| Compound | Space group | Functional | Phonon-corrected volume V at 300 K from the r2SCAN meta-GGA [Å^3/atom] |
|---|---|---|---|
| GdF3 | P63/m | r2SCAN, at 300 K with vibrations | 14.33 |
| matlockite-type SrBrF | - | r2SCAN, at 300 K with vibrations | 22.47 |
| Zr5Ir3N | P63/mcm | r2SCAN, at 300 K with vibrations | 17.30 |
| BaPb(BO$_{3}$)$_{2}$ | R-3 | r2SCAN, at 300 K with vibrations | 13.83 |